ε-gallium monoselenide | r²SCAN | net magnetic moment: 0.00 μB per atom
MgScGe in #62 | GGA-PBE | net magnetic moment: 0.00 μB per atom
LuKSe$_{2}$ in #166 | HSE | net magnetic moment: 0.00 μB per atom
CeGeO$_{4}$ (cerium(IV) germanate) in #141 | r²SCAN | net magnetic moment: 0.00 μB per atom
LaCo2Al9 in P6/mmm | r²SCAN | net magnetic moment: 0.00 μB per atom
Rh$_{8}$ThLuB$_{8}$ in #115 | r²SCAN | net magnetic moment: 0.00 μB per atom
ScAlSi in Cmcm | r²SCAN | net magnetic moment: 0.00 μB per atom
ZrSiTe (zirconium silicon telluride) in #129 | GGA-PBEsol | net magnetic moment: 0.00 μB per atom
Ba$_{2}$SrTaO$_{6}$H in #1 | r²SCAN | net magnetic moment: 0.00 μB per atom
Rb3(CO3)F in R3m | r²SCAN+rVV10 | net magnetic moment: 0.00 μB per atom
Sc$_{2}$NaBF$_{2}$ in #164 | r²SCAN | net magnetic moment: 0.00 μB per atom
RbMoO3F in P21/m | r²SCAN | net magnetic moment: 0.00 μB per atom